Simulation summary

- tetragonal Cs2AgPbCl6 in I4/m, #87, neutral Ag-on-Pb antisite defect (Ag(Pb)), 40-atom cell: MS-PBEl DOS near E_F (about ±0.4 eV) 0.212 states/eV per atom
- hexagonal V4SnC2Se in P-6m2, #187, P replacing C (P(C)), 1 in 8: HSE06 DOS near E_F (about ±0.4 eV) 0.389 states/eV per atom
- trigonal W2Mo3AlN6 in P3m1, #156, neutral vacancy on the W sublattice (V(W)) (site 1 of 2), 48-atom cell: BLYP DOS near E_F (about ±0.4 eV) 0.492 states/eV per atom
- hexagonal MoAl5 in P6322, #182, Li replacing Al (Li(Al)) (site 2 of 3), 10% Li: LDA DOS near E_F (about ±0.4 eV) 0.509 states/eV per atom